crystal  space group  system  functional  remark  result
Bi₅SbWO₁₂  P1  +4.5% (010) biaxial strain, out-of-plane dimension fixed  CHGNet 0.3.0 (machine-learned potential)  -  energy relative to the unstrained structure 21.51 meV/atom; average in-plane normal stress (+ tensile, − compressive) 3.379 GPa
BaSrZnF₆ (barium strontium zinc fluoride)  Imm2  -  GAM  -  theoretical electronic band gap 5.0 eV
ScAuGe (scandium gold germanide)  F4̄3m  uniaxially strained by +1.6% along [111]  DFT (PBEsol)  -  theoretical lowest direct bandgap 0.765 eV
HfNbMo₂N₄ (hafnium niobium molybdenum nitride)  P2/m  -  DFT (PBEsol)  -  mean Nb-site bond distance (CN = 6) 2.211 angstrom
MgAgPtZn  F-43m  -  PBEsol+SOC  -  near-Fermi-level density of states (DOS, window half-width ≈ 0.2 eV) 0.319 states/eV per atom
W2V2CN3  Cmmm  -  HSE06 hybrid DFT  -  E_form -0.3 eV atom⁻¹
AgGa4AlSe8  P-42m  -  r²SCAN+SOC  -  E_form -0.7 eV atom⁻¹
YGe₃ (yttrium germanide)  Cmcm  uniaxially strained by +2% along [010]  HSE03  -  near-Fermi-level density of states (DOS, window half-width ≈ 0.2 eV) 0.261 states/eV per atom; energy relative to the unstrained structure 3.064 meV/atom; axial stress under uniaxial loading (tensile positive) 2.434 GPa
Al₃AsSb₂  P3m1  at 0.5 GPa  PET-OMAD-S (machine-learned potential)  -  V/N 27 Å^3/atom
K₄Na₄SOSe₂  I4mm  -  TM  doubtful: the cell isn't fully relaxed  hole conductivity effective mass (directional harmonic mean) 1.957 m_e
TiAuAl intermetallic  F4̄3m  -  EAM (force field)  without LO-TO splitting  highest phonon wavenumber at q = 0 (without LO–TO splitting) 191 cm^-1
ScRhPdCd intermetallic  F4̄3m  cell parameters taken from ScRhNiCd  r2SCAN meta-GGA  without LO-TO splitting  highest phonon wavenumber at q = 0 (without LO–TO splitting) 237 cm^-1